First-principles data

Calculations on a pair of neutral Na and Cr atoms in vacuum (pair energy minus the sum of the isolated-atom energies, lowest state found) with scalar-relativistic PBE0 (remark: not checked against measurements) yield an interaction energy at a separation of 0.15 Å of 9246.2 eV, an interaction energy at a separation of 0.2 Å of 5270.7 eV, an interaction energy at a separation of 0.25 Å of 3299.6 eV, an interaction energy at a separation of 0.3 Å of 2230.3 eV, an interaction energy at a separation of 0.35 Å of 1569.7 eV and an interaction energy at a separation of 0.4 Å of 1090.0 eV.